Calculated properties

Task: estimate the AM05 result for Cu3NiTe2Se2 in No. 35.
Answer: electronic DOS in a window of about ±0.4 eV centered on the Fermi energy 0.751 states/eV per atom and energy of mixing ΔE_mix (reference states: Cu3NiTe4 and Cu3NiSe4, both in space group P-43m) -10.15 meV atom⁻¹

Q: What does SOGGA give for substitutional lithium on the gallium site (14-fold site) in ScCoGa3 in No. 221 (1 in 18)?
A: The electronic DOS in a window of about ±0.4 eV centered on the Fermi energy is 0.488 states/eV per atom.